Simulation summary

[DFT (r2SCAN)] MnCo3S4 [P-43m]: elastic modulus c11 = 80.2 GPa, elastic modulus c12 = 18.6 GPa, elastic modulus c44 = 25.7 GPa
[DFT (r2SCAN)] IrNi [C2/m]: bulk modulus K = 271 GPa
[r²SCAN + spin-orbit coupling] CuTh2P3O12 [C2/c]: energy separation of the spin-split valence bands = 0.00 meV, valence-band spin-splitting strength α_v = 0.00 eV Å, conduction-band spin splitting = 0.00 meV, CB spin-splitting coefficient α = 0.00 eV Å
[DFT (r2SCAN)] Sn9Y2Ca [P4/mmm]: reflectivity for light of wavelength 450 nm = 72 %, reflectivity for light of wavelength 550 nm = 76 %, reflectivity for light of wavelength 633 nm = 77 %, reflectivity for light of wavelength 650 nm = 77 %
[r²SCAN+rVV10] (NH4)2SrFe(CN)6·2H2O [C2/c]: electron DOS mass m_de = 2.9 m_0, N_c at 300 K = 1.3e+20 per cm³, energy distance from the lowest conduction band to the next = 0.01 eV, m_h* = 11 m_0, hole DOS effective mass = 7.3 m_0, effective density of states at the valence band edge at 300 K = 5e+20 per cm³
[DFT (r2SCAN)] BaCu5In2 [Immm]: unscreened free-electron (Drude) plasma energy = 5.15 eV, lowest unscreened intraband plasma energy over electric-field directions = 4.63 eV, lowest plasmon energy ħω_pl = 10.75 eV, quasi-static Q_LSPR (−ε_1/ε_2) at 633 nm = 1.2, solar absorptance of an opaque sample = 29 %, fraction of daylight transmitted by a 10-nm-thick film = 37 %
[DFT (r2SCAN)] BaCa2Au2 [I4/mmm]: intraband plasma frequency = 3.36 eV, rms electron group velocity at E_F = 4.88 ×10⁵ m/s, product of resistivity and mean free path = 22.4 ×10⁻¹⁶ Ω m², minimum plasma frequency = 3.29 eV, ħω_p (max) = 3.40 eV, resistivity × MFP along the best axis = 22.0 ×10⁻¹⁶ Ω m²
[r²SCAN+U] PuBiY2O8 [Cmmm]: net spin moment = 0.00 μ_B/atom